First-principles data

r²SCAN+D3(BJ)-ATM run on Mg-Y-Pd compound MgYPd in P-62m finished: volume = 21.4 Å³/atom
r2SCAN run on Ba2Ti2PN3 in Imma finished: theoretical band gap = 0.00 eV
HSE06+D3(BJ) run on HfTaS2Se2 in Cm, sheet, 1 layer (remark: doubtful: it includes the strain energy of another functional's geometry) finished: formation energy = -1.17 eV/atom
r2SCAN run on YRh2GaSi (yttrium rhodium gallium silicide) in P4/nmm, (100) slab, 6.1 Å thick film finished: mean distance to the nearest neighbour = 2.491 Å, distance between the film's outermost nuclei = 4.208 Å, shortest distance between two atoms = 2.316 Å
r2SCAN run on Mg3AuN (magnesium gold nitride) in Pm-3m finished: density of states within about 0.4 eV of the Fermi level = 0.297 states/eV per atom
HSE06 run on SrLa2AlO (strontium lanthanum aluminum oxide) in P4/mmm, neutral lanthanum self-interstitial (La_i), 30-atom supercell, elemental reference states (remark: doubtful: it includes the strain energy of another functional's geometry) finished: formation energy = 3.33 eV
PBEsol run on Sc-Ir-Pd compound Sc5Ir4Pd in P4/mmm finished: elastic constant C44 = 79.96 GPa, Poisson's ratio (Hill average) = 0.306, longitudinal speed of sound in a polycrystal = 4.909 km/s, transverse speed of sound in a polycrystal = 2.595 km/s, elastic Debye temperature = 339.4 K
r²SCAN-L run on BaVO3Cl in Pnma finished: theoretical widest gap near the Fermi level = 2.472 eV, theoretical gap between filled and empty levels = 2.472 eV
MACE-MPA-0 (machine-learned potential) run on MgAl2Se4 (magnesium aluminum selenide) in I-42m, bromine substitutional on selenium (BrSe), 1 out of 20 finished: substitution energy = 0.14 eV
r²SCAN+SOC run on Ba-Mg-Al compound BaMg8Al4 in I4/mmm, calcium substitutional on magnesium (CaMg) (10-fold site), 1 out of 32 finished: density of states within about 0.4 eV of the Fermi level = 0.383 states/eV per atom
HSE06 run on Fe-Co-Pt-Ni compound FeCo2Pt5Ni2 in P2/m, (110) slab, 9.2 Å thick film finished: net magnetic moment = 1.21 μB/atom
HSE06 run on NiAs-type NbS in P63/mmc, chlorine substitutional on sulfur (ClS), 1 out of 18 finished: substitution energy = 2.07 eV
HISS run on Sc2MoO6 (scandium molybdenum oxide) in P42/mnm, (001) slab, 18.5 Å thick film finished: electron affinity = 1.96 eV
HSE06 run on Ca-Mg-Y compound Ca5Mg4Y in P4/mmm, (110) slab, 8.2 Å thick film finished: theoretical band gap = 0.00 eV
PBEsol run on AgCrTiS4 (silver chromium titanium sulfide) in P2, indium substitutional on titanium (InTi) (site 2 of 2), 1 out of 4 finished: net spin moment of the cell = 11 μB, largest spin moment on one atom = 2.542 μB
HSE06 run on Ta-W compound Ta3W in P4/mmm, neutral nitrogen at an interstitial site (N_i), simulation box of 32 atoms finished: density of states within about 0.4 eV of the Fermi level = 0.799 states/eV per atom